Simulation summary

film of HfO2 on SiO2-covered Si(001), O atom (bonded to 2 Si at 1.62 Å with an angle of 147°; 3.4 Å from the defect's centre; 2.5 Å into the amorphous SiO2 from the Si/SiO2 interface at the channel's upper face) at a Si dangling bond (backed by two Si and one O) with added CH3 (charge 0; 0.2 Å into the amorphous SiO2 from the Si/SiO2 interface at the channel's upper face) in a stack by HSE06 (remark: one small model of the interface) -> intrinsic-atomic-orbital (IAO) charge of O (ground state) -0.92 e
w-AlN, As atom occupying a N lattice site (As_N), charge +3, spin 1/2, about C1 symmetry, nucleus: Al with 4 N at 1.86 to 1.91 Å, 4.97 Å from the atom with the most spin by PBEsol on HSE06 geometries (remark: the isotropic part lacks core polarization) -> isotropic ²⁷Al hyperfine coupling a 9.87 MHz, axial ²⁷Al hyperfine coupling b (A∥ = a + 2b) 2.22 MHz